1. K2HgBr2Cl2 (C2/m, #12): PBEsol (remark: doubtful: the cell and its end members may not have kept one structure) mixing enthalpy with respect to C2/m K2HgCl4 and C2/m K2HgBr4 2.185 meV atom⁻¹